Calculations on AlGaInP<sub>3</sub> [No. 156] with PET-MAD-S 1.6 (machine-learned potential) yield an average volume per atom of 22.1 A^3/atom.
Calculations on Pd<sub>3</sub>GeSe<sub>5</sub> [No. 146] with SevenNet-0 (machine-learned potential) yield a softest optical mode frequency at q = 0 (negative if unstable) of 41.51 1/cm.